Simulation summary

With LAK on r2SCAN geometries, we obtain for an O atom (bonded to 1 In, 1 Ga and 1 Zn; 3.03 Å from the defect) at an O vacancy (charge 0; the missing O was bonded to 1 In and 2 Ga; nearest metals Ga at 1.5 Å, In at 1.9 Å, Ga at 2.7 Å, Zn at 3.2 Å and Zn at 3.3 Å) in a-InGaZnO4 at a low density of 4.75 g/cm³ (remark: such values missed their lab check; a learned potential made the glass) a ¹⁷O C_Q of 4.92 MHz.